[transition-state theory on r2SCAN+rVV10] α-cristobalite SiO2(101) surface with 4.9 single silanol groups/nm², reaction O-GaEt2* + N2H4 → O-GaEt(NHNH2)* + C2H6 (co-reactant's ligand exchange; following O-H* + GaEt3 → O-GaEt2* + C2H6; the grafted Ga is bonded to one O and one OH of the surface), 1.63 nm² supercell (remark: this method missed its lab check on barriers): log10(k/s⁻¹) from the adsorbed state at 100 °C = -1.1, log10(k/s⁻¹) from the adsorbed state at 200 °C = 1.8, log10(k/s⁻¹) from the adsorbed state at 300 °C = 3.7, log10(k/s⁻¹) from the adsorbed state at 400 °C = 5.1
[r²SCAN] amorphous oxide with a metal composition of In:Ga:Zn = 2:1:2, In atom (bonded to 5 O; 2.96 Å from the defect) at interstitial H (charge -1; as H on metal; nearest metals Zn at 1.7 Å, Zn at 1.8 Å, In at 3.0 Å, Ga at 3.0 Å and In at 3.2 Å) (remark: such values missed their lab check, which had only other elements; a learned potential made the glass; usually not the lowest form at this charge; the sign means little, as η is near 1): ¹¹⁵In C_Q = 191 MHz, asymmetry parameter η of the electric field gradient tensor = 0.93
[r2SCAN+rVV10] nonpolar o-phase (Pbcn) Hf0.5Zr0.5O2 (100) film with 6 layers of metal ions and vacuum on both sides, orientation given in the axes of a 4.9 × 5.7 × 5.2 Å cell, Hf planes alternating with Zr planes, 1 HF per surface, in-plane cell area 30 Å² (remark: not checked against measurements): specific surface energy (mean of both faces, relative to the crystal and free HF at 0 K) = 0.78 J/m2, E_rel w.r.t. monoclinic P21/c bulk and HF(g) at 0 K = 373.9 meV per cation, parent-crystal ΔE vs. bulk monoclinic (P21/c) = 131.9 meV per cation
[optB88-vdW//rev-vdW-DF2] bond-breaking step that turns adsorbed CH3 into adsorbed CH2 plus hydrogen adatom on Al/Ru-terminated RuAl(110) (remark: not checked against measurements): reaction energy for separately adsorbed reactants and products = -0.24 eV
[RPBE] normal Si–O bond close to the interface of nitrided SiO2 on Si(001), 0.9 Å into the amorphous SiO2 from interface 1, total charge 0, reaction: among the atoms of Si-O + HF, a step that breaks F-H and forms Si-F and O-H (remark: one path at one site in one model; a more direct path may be much lower; not checked against measurements): energy of the transition state with respect to the neutral site plus free HF = 1.86 eV
[harmonic transition-state theory on optB88-vdW//rev-vdW-DF2] NiCl–Cl bond-breaking step NiCl2* → NiCl* + Cl* on Ni-terminated δ-Ni2Si(100) (b < a < c) with 9.6 O nm⁻² preadsorbed, surface cell area 1.05 nm² (remark: the same calculation in rev-vdW-DF2 missed its lab check on clean surfaces' barriers; the surface itself rearranges; an adsorbed state may be short-lived; it may split as it lands; the layer has a lower arrangement that the search missed; the barrier may be too high, as the path starts above the reactants' lowest state; the layer rearranges into a higher form than its reference, and a lower one may exist; may include a further rebuilding of the surface; the saddle is mainly another motion than the bond's breaking): log10 of the forward rate coefficient in s⁻¹ at 200 °C = 5.4, log10 of the forward rate coefficient in s⁻¹ at 300 °C = 6.6, log10 of the forward rate coefficient in s⁻¹ at 400 °C = 7.4
[ωB97M-V/C-PCM//B3LYP-D4] Si–Si bond oxidation by ClO⁻ in water at a Si(OH)2-Si edge site of the H-capped Si10 cage cluster modeling Si(100), etchant conc. 1 M, single-step oxidation, 3 added explicit H₂O (remark: this method missed its lab check): Gibbs free energy of the reactant complex relative to the separated reactants at 25 °C = 12.1 kJ/mol, Gibbs energy of the transition state relative to the separated reactants (2 Si-O bonds form, Si-Si breaks and O-Cl breaks, 25 °C) = 30.1 kJ/mol, G_rel of the product complex (25 °C, reference: infinitely separated reactants) = -494.6 kJ/mol
[rev-vdW-DF2] bilayer of WSiGeN4 (N-Si-N-W-N-Ge-N from the bottom) on WSi2N4 in AbBcBbA CbBaBbC stacking, stacking notation starts at the bottom, capitals mark anions, common in-plane lattice imposed on the layers (remark: not checked against measurements): ΔE vs. AbBcBbA BaAcAaB stacking = 43.59 meV per unit cell, d_int (distance between the layers' facing atomic planes) = 3.129 Å, electrostatic potential jump from the vacuum below to the vacuum above = -545.7 mV, ω_shear (rigid layers) = 7.3 cm-1, layer-breathing mode (LBM) frequency for rigid layers = 24.6 cm-1
[r2SCAN + T-matrix and Boltzmann transport] indium gallium zinc oxide (R3m), Sb-on-Zn substitution, ordered model, q = +2, 1 unpaired electron(s), no phonon–free-carrier scattering, 1×10²⁰ cm⁻³ defects, direction-averaged (remark: this method missed its lab check on dopants that give free carriers; the defect's scattering is probably a little low; leaves out scattering by the defect's spin or reorientation; the real, disordered material conducts heat much less well): LTC at room temperature with the defect modelled solely by changes in interatomic force constants = 13.0 W m-1 K-1
[r²SCAN] amorphous Ga-Zn-O with Ga:Zn = 1:2, Zn atom (bonded to 4 O; 3.90 Å from the defect) at an O vacancy (charge +2; the missing O was bonded to 1 Ga and 2 Zn; nearest metals Zn at 2.1 Å, Zn at 2.1 Å, Ga at 2.5 Å, Zn at 2.9 Å and Zn at 3.3 Å) (remark: such values missed their lab check; a learned potential made the glass; includes a lasting rearrangement of the glass): electric quadrupole interaction constant C_Q(⁶⁷Zn) = -11.3 MHz, asymmetry parameter η of the electric field gradient tensor = 0.27
[rev-vdW-DF2] MoOF4 on CH3-precovered Mo(110) (7.1 CH3/nm²), surface cell area 1.12 nm² (remark: this method missed its lab check on clean surfaces; the layer rearranges into a higher form than its reference, and a lower one may exist; it may split as it lands): ΔΔE_ads vs. clean surface (positive = weaker binding) = 1.79 eV
[RPBE] single Al adatom on Al(111) with a 3:1 Al:Bi mixed surface layer (remark: not checked against measurements; the search for paths was incomplete; a lower route may have been missed; a lower site may have been missed; the adatom is metastable, as it's lower once it enters or rearranges the surface; it may sink or react before it hops; a saddle lies slightly off the traced path; the added element's arrangement is assumed): E_a for hopping along the fast-diffusion direction = 0.571 eV, barrier for replacement of a surface-layer atom by the adatom (exchange process) = 0.270 eV